First-principles data

HfO2 (hafnia) (Pca2_1, #29), (Sc_Hf + H_i) complex, charge -1, spin 1/2, about C1 symmetry, nucleus: Sc with 7 O at 2.11 to 2.31 Å and 1 H at 2.39 Å, part of the defect, 2.39 Å from the atom with the most spin / HSE (remark: this charge is never the stable one; the electron may be partly the host's own) / integrated spin magnetization in the atom's Voronoi volume 0.003 electrons / integrated d spin density inside the atomic PAW sphere 0.003 electrons